DFT results

crystal	space group	case	functional	remark	isotropic ¹⁸¹Ta hyperfine coupling a [MHz]
4H-SiC	P63mc	interstitial Ta, 4H polytype, charge +2, spin 1/2, about Cs symmetry, nucleus: Ta with 6 C at 2.03 to 2.50 Å and 5 Si at 2.26 to 2.51 Å, part of the defect and with the most spin	HSE	transition-metal guests' couplings missed their lab check; much of the isotropic part may be the PAW potential's error; the PAW potential made test molecules' isotropic parts too large; the orbital term is left out, and may be large; the isotropic part lacks core polarization; in a test radical the isotropic part was over 25% off the all-electron value	-175